{"compound": "interstitial O near the interface of amorphous La2O3 on amorphous SiO2", "system": "1.8 Å into the amorphous La2O3 from interface 1, bonded to 4 La at charge +2, bonded to 4 La at charge -2", "method": "HISS", "remark": "one site in one model; shallow levels aren't counted; includes a wider rearrangement of the stack; the defect moves or rebonds away from this site; its depth differs with its charge", "most stable defect charge state with the Fermi energy at the amorphous La2O3 valence-band edge [e]": 2, "thermodynamically stable charge state for EF at the a-La2O3 CBM [e]": -2}